Within PBEsol on HSE06 geometries, a defect pair of Zn-site In and Zn-site Cu in wurtzite ZnO (charge +1, spin 1/2, about C1 symmetry, nucleus: O with 1 Cu at 1.91 Å and 3 Zn at 1.96 to 1.99 Å, 1.91 Å from the atom with the most spin) is found to have an isotropic ¹⁷O hyperfine constant A_iso of -8.60 MHz, an electron–nuclear dipolar coupling constant T for ¹⁷O (A∥ = A_iso + 2T) of -13.9 MHz, a ¹⁷O quadrupole coupling constant of -1.44 MHz and a Voronoi spin population of the atom of 0.084 electrons.
A defect pair of a Si-on-Hf antisite and Si-site B in zircon-type HfSiO4 (charge 0, spin 1/2, about C1 symmetry, nucleus: O with 1 Si at 1.68 Å and 1 Hf at 2.49 Å, with the most spin) was studied in r2SCAN on HSE06 geometries (remark: a lower, rearranged state exists; in a test radical the isotropic part was over 25% off the all-electron value), where its isotropic ¹⁷O hyperfine constant A_iso equals -101 MHz and its electron–nuclear dipolar coupling constant T for ¹⁷O (A∥ = A_iso + 2T) equals -110 MHz.